HSE06 ΔSCF on r2SCAN geometries run on ordered Hf₀.₅Zr₀.₅O₂ in Pc, No. 7, complex of Sc at the Hf position and Ti at the Hf position, polar orthorhombic phase, Hf and Zr in alternate (001) planes, charge -1, atom: Sc with 7 O at 2.05 to 2.34 Å, part of the defect (remark: such values missed their lab check, which had only other elements) finished: Sc 2p core-level shift with respect to Sc_Hf in the -1 charge state = 0.09 eV
r2SCAN ΔSCF run on 4H-SiC in P63mc, B on Si's site next to Sc on Si's site, 4H polytype, charge 0, on the Si site with 4 C at 1.88 to 1.89 Å, atom: Sc with 5 C at 2.11 to 2.90 Å, part of the defect (remark: such values missed their lab check, which had only other elements) finished: Sc 2p core-level shift with respect to Sc_Si in the -1 charge state = 1.36 eV, initial-state component of the Sc 2p XPS chemical shift, referenced to scandium substituting for silicon in the -1 charge state = 1.51 eV, core-hole screening contribution to the Sc 2p binding-energy shift with respect to substitutional Sc_Si with charge -1 = -0.15 eV